DFT results

FeSeS (P213), neutral H interstitial, 24-atom cell, from the pure elements | HSE06 (remark: doubtful: it includes the strain energy of another functional's geometry) | E_f: 2.50 eV
La2InGe (Amm2), neutral In on the La site (next to 3 Ge and 4 In), 28-atom cell, from the pure elements | PBEsol | E_f: 1.08 eV